First-principles data

formula, case, method, distance between the Mo and F atoms of the bond being broken [angstrom], Mo-F Mayer bond order (breaking bond), distance between the H and O atoms of the bond being broken [angstrom], H-O Mayer bond order (breaking bond), Mo-O distance (forming bond) [angstrom], Mayer bond order of the developing molybdenum–oxygen bond
gas-phase protonolysis TS for MoF5 + CH3CH(CH3)OH → Mo(CH3CH(CH3)O)F4 + HF, reaction path with 2S+1 = 2, ωB97X-D3(BJ), 2.17, 0.43, 1.26, 0.38, 1.97, 0.75